Simulation summary

An O atom (bonded to 2 In and 1 Ga; 2.86 Å from the defect) at interstitial H (charge -1; as H on metal; nearest metals In at 1.8 Å, In at 2.1 Å, Ga at 2.9 Å, In at 3.6 Å and In at 3.7 Å) in amorphous InGaZnO_x (In/Ga/Zn molar ratio 10/1/1) was studied in HSE06 on r2SCAN geometries (remark: such values missed their lab check; a learned potential made the glass; usually not the lowest form at this charge), where its nuclear quadrupole coupling constant C_Q of ¹⁷O equals -3.86 MHz.